Formula, Functional, r(W–P) for the bond formed in the first product [angstrom], W–P Mayer bond order in the first product (new bond), "q_W (Hirshfeld, product 1) [e]", r(H–Cl) for the bond formed in the second product [angstrom], H–Cl Mayer bond order in the second product (new bond)
the gas-phase protolysis WOCl4 + PH3 → WO(PH2)Cl3 + HCl, ωB97X-D3(BJ), 2.48, 1.04, 0.61, 1.28, 0.99